r2SCAN+rVV10 gives the strontium tin selenide SrSnSe₃ (space group Pnma, no. 62) a Sr a-axis RMS displacement at 298 K of 0.118 Å, a b-axis RMS displacement of Sr at 298 K of 0.097 Å, a u_rms of Sr along c at 298 K of 0.115 Å, a Sn a-axis RMS displacement at 298 K of 0.100 Å, a b-axis RMS displacement of Sn at 298 K of 0.090 Å and a u_rms of Sn along c at 298 K of 0.098 Å.
r2SCAN+U predicts that calcium chromite (space group Pmmn, no. 59) (T/K = 300) has a cubic anharmonicity of the forces at classical thermal amplitudes as a percentage of the harmonic term of 14, a percentage contribution of four-phonon processes to the scattering of heat-carrying phonons of 4 and a percentage of lattice thermal conductivity from wave-like tunnelling of 2.